Si(110) with all other surface sites terminated by H, reaction SnH3* + H* → SnH2* + H2(g) (elimination from an adsorbed fragment; the group's H leaves with the other site's H) at two bonded surface atoms (Ge-SnH3 and Ge-H), cell area 1.25 nm²; transition-state theory on HSE06-D3(BJ)//r2SCAN+rVV10 with a ωB97M-V cluster correction (remark: not checked against measurements); log₁₀ k at 400 °C (barrier crossing, k in s⁻¹): -0.8; log₁₀ k at 600 °C (barrier crossing, k in s⁻¹): 2.4; log₁₀ k at 800 °C (barrier crossing, k in s⁻¹): 4.4; log₁₀ k at 1000 °C (barrier crossing, k in s⁻¹): 5.8
TiN(111), with a full layer of NH in the places of the next N, reaction N-H* + Zr(NMe2)4 → N-Zr(NMe2)3* + HNMe2 (first ligand exchange), 0.93 nm² cell; transition-state theory on rev-vdW-DF2//r2SCAN+rVV10 (remark: r2SCAN+rVV10 missed its lab check on barriers; a higher saddle may lie on the way; crowded by its periodic images); log10[k(100 °C)/s⁻¹], starting from the adsorbed state: 5.3; log10[k(200 °C)/s⁻¹], starting from the adsorbed state: 6.7; log10[k(300 °C)/s⁻¹], starting from the adsorbed state: 7.6; log10[k(400 °C)/s⁻¹], starting from the adsorbed state: 8.3
α-cristobalite SiO2(101) with single silanols (one OH per surface Si) at 4.9 per nm², reaction O-WCl4* + H2O + H2O → O-WCl3(OH)* + HCl + H2O (co-reactant's ligand exchange; following O-H* + WCl5 → O-WCl4* + HCl; the grafted W is bonded to one O and one OH of the surface), 1.63 nm² supercell; transition-state theory on HSE06-D3(BJ)//r2SCAN+rVV10 with a ωB97M-V cluster correction (remark: r2SCAN+rVV10 missed its lab check on barriers; a higher saddle may lie on the way; a lower path may exist; the products lie above the transition state; the saddle may be that of another motion); log10[k(100 °C)/s⁻¹], starting from the adsorbed state: -1.9; log10[k(200 °C)/s⁻¹], starting from the adsorbed state: 1.8; log10[k(300 °C)/s⁻¹], starting from the adsorbed state: 4.1; log10[k(400 °C)/s⁻¹], starting from the adsorbed state: 5.8
hydroxylated rutile SnO2(110) with 4.7 on-top OH and 4.7 bridging OH per square nanometre, reaction O-H* + O-ZnEt* → (O)2Zn* + C2H6 (later ligand exchange; following O-H* + ZnEt2 → O-ZnEt* + C2H6; the grafted Zn is bonded to one O and one OH of the surface), 1.29 nm² supercell; transition-state theory on RPBE//r2SCAN+rVV10 (remark: r2SCAN+rVV10 missed its lab check on barriers; sensitive to the slab's thickness); log10 k (k in s⁻¹) at 100 °C: -1.4; log10 k (k in s⁻¹) at 200 °C: 1.5; log10 k (k in s⁻¹) at 300 °C: 3.4; log10 k (k in s⁻¹) at 400 °C: 4.7